| Compound | Symmetry | System | Theory | Result |
|---|---|---|---|---|
| Al3Hf | I4/mmm | free-standing 1.28 nm diameter [110] nanowire, D022 structure, 42 atoms per repeat, as Al31Hf11 | r2SCAN | bond deficit of the ideal cut normalised to the bulk bond count (r_cut = 3.33 Å) 21 %; share of atoms with fewer nearest neighbours than in the bulk (ideal cut) 62 % |
| ditungsten nitride (W2N) | #141 | free-standing [100] nanowire (d = 0.8 nm), 18 atoms/cell, cell formula W12N6 | r2SCAN | bond deficit of the ideal cut normalised to the bulk bond count (r_cut = 2.53 Å) 17 %; share of atoms with fewer nearest neighbours than in the bulk (ideal cut) 67 % |